Simulation summary

With DD-RSH-CAM, we obtain for I on Ge's site in GeSi3 (P-4m2) (an ordered alloy) (remark: this method missed its lab check) a transition level below conduction band (+1/0) of 0.06 eV.

With DD-PBE0, we obtain for O-vacancy defect in an a-In-Nb-O film composition of In:Nb = 5:1 (atomic) (average over sites) (remark: a learned potential made the glass; not checked against measurements; single trapped electrons weren't searched, and may be lower in hybrids; at some sites another trap is over 1 eV lower) a transition level below conduction band (+2/0, with both charges kept at one site) of 0.15 eV.

With HSE06 (relaxed in HSE06), we obtain for interstitial H in amorphous In2O3 (in cells of 150 atoms) (independent structural model 6 with 150 atoms) (remark: a learned potential made the glass; not checked against measurements; the RPA puts such levels lower in energy) a transition level below conduction band (+1/-1, between each charge's most stable site, counting only the hydride at -1) of -1.34 eV and a transition level below conduction band (+1/-1, between each charge's most stable site) of -0.90 eV.

Calculations on a-In-Sn-O (In:Sn = 9:1) containing an H_i defect (independent structural model 1 with 153 atoms) with HISS (remark: a learned potential made the glass; not checked against measurements) yield a transition level below conduction band (+1/-1, between each charge's most stable site, counting only the hydride at -1) of -1.34 eV and a transition level below conduction band (+1/-1, between each charge's most stable site) of -0.96 eV.